compound, case, functional, remark, result
α-Al2O3, "substitutional carbon impurity at the oxygen site adjacent to a substitutional gallium impurity at the aluminum site, charge 0, C1 symmetry, atom: the defect's C, with 1 Ga and 3 Al as neighbours", r²SCAN, -, "on-site IFC along the stiffest principal axis (rest of the lattice fixed) 31.5 eV/Å²; on-site force constant along the intermediate principal axis (all other atoms fixed) 16.2 eV/Å²; on-site IFC (softest axis, other atoms fixed) 6.68 eV/Å²"
an extra In atom in amorphous Ti42Si8N50, "relaxed from the largest voids, mean over sites", PBEsol on r2SCAN geometries, the same calculation in r2SCAN missed its lab check; a learned potential made the glass; single hops understate the barrier to diffusion, E_m of the easiest single hop 2.24 eV; solution energy at the transition state of the lowest-barrier hop (bulk In reference) 3.03 eV
heavily carbon-doped InAlP2 (P-4m2) with 12.5% indium-site substitution (1.4×10²¹ cm⁻³), "ordered alloy, periodic array of neutral dopants, at the undoped r2SCAN lattice, site symmetry m", r²SCAN, "not checked against measurements; another form is close in energy, and other methods may prefer it", mean lattice strain Δa/a on cell relaxation -1.247 %; c-axis lattice strain upon cell relaxation -1.438 %; linear strain transverse to c on releasing the cell constraint -1.152 %; linear lattice strain per unit dopant concentration -9.16 Å3; calculated lattice-strain contribution to the doping-induced band gap change -0.055 eV
intermediate along the protonolysis pathway RhF6(g) + CH3SH(g) → Rh(CH3S)F5(g) + HF(g), "S = 3/2, reacting bonds limited to Rh-F (old) and H-F (new)", ωB97X-D3(BJ), -, "entropy change from the isolated reactants at 298 K and 1 bar -118.5 J/(mol K); fluorine–hydrogen interatomic distance for the additional bond joining the reactants 1.43 Å; F-H Mayer bond order (extra bond between the reactants) 0.22; length of the shorter additional bond between the reactants (F-S) 2.29 Å; Mayer BO (F-S, shorter additional reactant–reactant bond) 0.25; F–S bond length for the longer additional bond between the two reactants 2.42 Å"
gas-phase ligand-exchange reaction Ti(CH3)Cl3 + SiH(CH3)3 → TiHCl3 + Si(CH3)4, -, PBE0-D3(BJ)//ωB97X-D3(BJ), not checked against measurements, singlet TS enthalpy relative to isolated reactants (T = 298 K) 103.5 kJ/mol
Rh(CF3C(O)CC(CF3)O)* → Rh* + CF3C(O)CC(CF3)O* on Rh(100), -, RPBE//rev-vdW-DF2, a bond is so stretched that an adsorbate may be little more than its pieces; a ligand is bound by another atom than usual, energy barrier for the surface reaction from the adsorbed initial state 0.60 eV
an O vacancy in amorphous In-Sb oxide (In:Sb = 5:1), "10 sampled sites that can trap electrons, Fermi level at the conduction band minimum", HSE, a learned potential made the glass; not checked against measurements, percentage of sites whose stable charge state is +2 90 %; percentage of sites whose stable charge state is 0 10 %
β-Ga2O3 (C2/m) with Se on 4.17% of the Ga sites (1.6×10²¹ cm⁻³), "periodic array of neutral dopants, site beside 4 O, at the undoped r2SCAN lattice, site symmetry m, no spin-orbit coupling", TASK on r2SCAN geometries, "not checked against measurements; another form is close in energy, and other methods may prefer it; other states lie between the host-like edges", calculated change in the gap between the host-like VBM and CBM on doping 0.244 eV